With DFT (r2SCAN), we obtain for Ti<sub>6</sub>N<sub>5</sub> in C2/m a net magnetization of 0.00 Bohr magnetons per atom.